## HfTi2GeC4 [#156], on the lattice of HfTi2SiC4
GLLB-SC results
calculated smallest direct gap: 1.823 eV